Q: What does HSE give for a Sn atom occupying a Sb lattice site in stibnite (antimony trisulfide) (4c lattice site at (0.35, 0.25, 0.97) in reduced coordinates)?
A: The (−1/+1) thermodynamic transition level above the valence band edge is 0.68 eV and the (−1/+1) thermodynamic transition level below the conduction band edge is 1.15 eV.

Q: What does HSE give for the H interstitial in wurtzite aluminum arsenide (P6₃mc)?
A: The (−1/+1) thermodynamic transition level above the valence band edge is 0.95 eV and the (−1/+1) thermodynamic transition level below the conduction band edge is 1.45 eV.

Task: estimate the HSE result for a Mg atom occupying an Al lattice site in AlVO₄ (aluminum vanadate) (C2/m).
Answer: (0/+1) thermodynamic transition level above the valence band edge 0.64 eV, (0/+1) thermodynamic transition level below the conduction band edge 3.23 eV, (−1/0) thermodynamic transition level above the valence band edge 0.65 eV and (−1/0) thermodynamic transition level below the conduction band edge 3.22 eV

Q: What does HSE give for Si on Ga's site in chalcopyrite CuGaTe2 (I-42d) (remark: further charges may be stable)?
A: The (−1/+1) thermodynamic transition level above the valence band edge is 1.11 eV and the (−1/+1) thermodynamic transition level below the conduction band edge is 0.28 eV.

Task: estimate the HSE result for C on P's site in HgP2 (P43212) (site 8b at 0.02 0.02 0.63) (remark: further charges may be stable).
Answer: (−1/+1) thermodynamic transition level above the valence band edge 0.16 eV and (−1/+1) thermodynamic transition level below the conduction band edge 1.66 eV

Q: What does HSE give for interstitial H in Nb9O21(PO4) (I-4) (remark: further charges may be stable; By its imaginary polar vibration the perfect crystal would distort at 0 K, and these numbers are for the undistorted form)?
A: The (0/+1) thermodynamic transition level above the valence band edge is 3.69 eV and the (0/+1) thermodynamic transition level below the conduction band edge is 0.00 eV.

Task: estimate the r2SCAN+rVV10 with HSE06 band edges result for a Zr atom occupying a Sc lattice site in GaSc₃Te₆ (Cmc2₁) (site at 0 0.09 0, multiplicity 4, Wyckoff letter a) (remark: further charges may be stable).
Answer: (0/+1) thermodynamic transition level above the valence band edge 1.03 eV and (0/+1) thermodynamic transition level below the conduction band edge 0.03 eV

Task: estimate the HSE result for a Sn-on-Mg antisite in chalcopyrite MgP₂Sn.
Answer: (+1/+2) thermodynamic transition level above the valence band edge 1.46 eV, (+1/+2) thermodynamic transition level below the conduction band edge 0.63 eV, (0/+1) thermodynamic transition level above the valence band edge 1.68 eV and (0/+1) thermodynamic transition level below the conduction band edge 0.42 eV

Task: estimate the HSE result for an Al atom occupying a Si lattice site in AsPSiZn (Cc).
Answer: (−1/0) thermodynamic transition level above the valence band edge 0.03 eV and (−1/0) thermodynamic transition level below the conduction band edge 1.78 eV

Task: estimate the r2SCAN+rVV10 with HSE06 band edges result for the Ga vacancy in AsGa₂Sb (I4̄2d).
Answer: (−3/−2) thermodynamic transition level above the valence band edge 0.61 eV and (−3/−2) thermodynamic transition level below the conduction band edge 0.46 eV

Q: What does HSE give for an Al atom occupying a La lattice site adjacent to a Sr atom occupying a La lattice site in A-type lanthanum oxide?
A: The (−1/0) thermodynamic transition level above the valence band edge is 0.84 eV and the (−1/0) thermodynamic transition level below the conduction band edge is 4.47 eV.

Task: estimate the r2SCAN with HSE06 band edges result for a Sr atom occupying an Ag lattice site in chalcopyrite silver gallium selenide (remark: further charges may be stable).
Answer: (0/+1) thermodynamic transition level above the valence band edge 1.39 eV and (0/+1) thermodynamic transition level below the conduction band edge 0.01 eV

Task: estimate the HSE result for a Hf atom occupying a Si lattice site adjacent to the N vacancy in β-silicon nitride (P6₃/m).
Answer: (+1/+3) thermodynamic transition level above the valence band edge 0.27 eV, (+1/+3) thermodynamic transition level below the conduction band edge 5.50 eV, (0/+1) thermodynamic transition level above the valence band edge 2.15 eV, (0/+1) thermodynamic transition level below the conduction band edge 3.63 eV, (−1/0) thermodynamic transition level above the valence band edge 2.94 eV and (−1/0) thermodynamic transition level below the conduction band edge 2.84 eV

Q: What does r2SCAN with HSE06 band edges give for interstitial O in ilmenite-type LiNbO3 (R-3)?
A: The (0/+1) thermodynamic transition level above the valence band edge is 1.56 eV, the (0/+1) thermodynamic transition level below the conduction band edge is 3.94 eV, the (−2/0) thermodynamic transition level above the valence band edge is 3.48 eV and the (−2/0) thermodynamic transition level below the conduction band edge is 2.02 eV.

Q: What does r2SCAN with HSE06 band edges give for a Ga-on-Cu antisite in CuGaOS (P2₁/c) (remark: further charges may be stable)?
A: The (0/+2) thermodynamic transition level above the valence band edge is 0.50 eV and the (0/+2) thermodynamic transition level below the conduction band edge is 0.84 eV.

Task: estimate the r2SCAN with HSE06 band edges result for N vacancy in LaCuHf2N4 (Cmcm) (site 4c at 0 0.44 0.25) (remark: further charges may be stable).
Answer: (0/+1) thermodynamic transition level above the valence band edge 1.00 eV and (0/+1) thermodynamic transition level below the conduction band edge 0.00 eV

Q: What does DD-RSH-CAM give for a Nb atom occupying a Ti lattice site in alpha-bismuth tetratitanate (8f site, fractional coordinates 0.05, 0.25, 0.64) (remark: further charges may be stable)?
A: The (−1/+1) thermodynamic transition level above the valence band edge is 4.11 eV and the (−1/+1) thermodynamic transition level below the conduction band edge is 0.34 eV.

Task: estimate the r2SCAN with HSE06 band edges result for Na on Ba's site in rock-salt BaO (Fm-3m).
Answer: (−1/0) thermodynamic transition level above the valence band edge 0.37 eV and (−1/0) thermodynamic transition level below the conduction band edge 2.95 eV

Task: estimate the DD-RSH-CAM result for the W interstitial in CN₄Si₂ (Aea2).
Answer: (+3/+4) thermodynamic transition level above the valence band edge 0.52 eV, (+3/+4) thermodynamic transition level below the conduction band edge 6.94 eV, (+2/+3) thermodynamic transition level above the valence band edge 1.48 eV, (+2/+3) thermodynamic transition level below the conduction band edge 5.98 eV, (+1/+2) thermodynamic transition level above the valence band edge 2.15 eV and (+1/+2) thermodynamic transition level below the conduction band edge 5.31 eV

Task: estimate the HSE result for the H interstitial in IrPSb (P2₁/c) (remark: further charges may be stable).
Answer: (−1/+1) thermodynamic transition level above the valence band edge 1.04 eV and (−1/+1) thermodynamic transition level below the conduction band edge 0.42 eV

Q: What does r²SCAN give for an As atom occupying a N lattice site adjacent to a Ca atom occupying a Ga lattice site in GaN (gallium nitride) (remark: As_N–Ca_Ga(+4) can rearrange into a lower defect; As_N–Ca_Ga(+4) may not be converged; As_N–Ca_Ga can rearrange into a lower defect; the host may rearrange around As_N–Ca_Ga(+4))?
A: The (+3/+4) thermodynamic transition level above the valence band edge is -0.36 eV.

Q: What does r²SCAN give for a Cl atom occupying a S lattice site adjacent to the W vacancy in 2H-tungsten disulfide (remark: Cl_S–v_W(-3) may not be converged; at or just beyond a band edge in HSE06)?
A: The (−3/−2) thermodynamic transition level above the valence band edge is 1.27 eV.

Task: estimate the HSE result for a Co atom occupying a Sn lattice site in orthorhombic magnesium tin nitride.
Answer: (0/+1) thermodynamic transition level above the valence band edge 0.49 eV, (0/+1) thermodynamic transition level below the conduction band edge 1.78 eV, (−1/0) thermodynamic transition level above the valence band edge 1.25 eV and (−1/0) thermodynamic transition level below the conduction band edge 1.02 eV

Task: estimate the r2SCAN+rVV10 with HSE06 band edges result for N on S's site in InAsS3 (Pnma) (site 4c at 0.32 0.25 0.2).
Answer: (−1/+1) thermodynamic transition level above the valence band edge 0.88 eV and (−1/+1) thermodynamic transition level below the conduction band edge 0.78 eV